Calculated properties

DFT-r2SCAN gives TiAuZn6 (P4/mmm) an E_form of -0.2 eV per atom.
DFT-r2SCAN predicts that PuAs (Pm-3m) has a Bader partial charge averaged over Pu sites of 1.31 e and a Bader partial charge averaged over As sites of -1.31 e.
DFT-r2SCAN gives VZn6 (Fm-3m) a n(V 3d) per atom summed over filled states of 4.4, a normalized first moment of the occupied V 3d projected density of states about E_F of -1.24 eV, a n(Zn 3d) per atom summed over filled states of 10 and a normalized first moment of the occupied Zn 3d projected density of states about E_F of -7.42 eV.
DFT-r2SCAN predicts that Y2CoZn3 (Cm) has a zz component of the Co electric-field-gradient tensor in its principal axis system of 4.50 ×10²¹ V/m², an electric field gradient asymmetry η at the cobalt nucleus of 0.22, a Co quadrupolar coupling constant C_Q (absolute value) of 45.7 MHz and a frequency of the uppermost Co NQR line of 9.75 MHz.
r2SCAN+rVV10 gives RbNa2GaP2 (Ibam) a zz component of the P electric-field-gradient tensor in its principal axis system of 4.81 ×10²¹ V/m² and an electric field gradient asymmetry η at the phosphorus nucleus of 0.80.
DFT-r2SCAN predicts that BaMg2Sn2O7 (I4/mmm) has a 11 component of the elastic stiffness tensor in Voigt notation of 296 GPa, a 12 component of the elastic stiffness tensor in Voigt notation of 98.7 GPa, a 13 component of the elastic stiffness tensor in Voigt notation of 89.4 GPa, a 33 component of the elastic stiffness tensor in Voigt notation of 251 GPa, a 44 component of the elastic stiffness tensor in Voigt notation of 95.8 GPa and a 66 component of the elastic stiffness tensor in Voigt notation of 108 GPa.
DFT-r2SCAN predicts that VAlAsO (P4/nmm) has an average interband contribution to Im(ε) in the 800–2500 nm range of 7.8.
DFT-r2SCAN gives Mn2FeGe5 (P-4n2) (remark: metallic, and in good metals electrons carry most of the heat) a K/μ of 1.13, a longitudinal speed of sound of 4.94 km/s, a speed of sound (transverse waves) of 3.14 km/s, a mean sound speed of 3.45 km/s, a T_Debye of 422 K and an amorphous limit of the lattice thermal conductivity of 1.1 W m⁻¹ K⁻¹.
DFT-r2SCAN predicts that LaMg2Zn2Sn2 (R-3m) has a first-neighbor distance r(Zn–Zn) of 2.66 Å, a NN Mg–Zn separation of 2.78 Å, a NN Zn–Sn separation of 2.86 Å and a NN La–Sn separation of 3.35 Å.
DFT-r2SCAN predicts that Ba2Si (Fm-3m) has a bulk modulus B_0 of 22 GPa.
DFT-r2SCAN predicts that Sc2AlGe2 (C2/m) has a zz component of the Al electric-field-gradient tensor in its principal axis system of 0.99 ×10²¹ V/m², an electric field gradient asymmetry η at the aluminum nucleus of 0.47, an Al quadrupolar coupling constant C_Q (absolute value) of 3.52 MHz and a frequency of the uppermost Al NQR line of 1.02 MHz.
r2SCAN+rVV10 predicts that Na2MnHfTe4 (P2/m) has a valence-band separation E_v1 − E_v2 within the VBM spin channel of 0.20 eV.